crystal; theory; remark; separation work [J/m²]
Ta2Se3 (10-1)/BeTe (110) junction; r²SCAN+rVV10; this method failed a lab check: work of separation; 0.279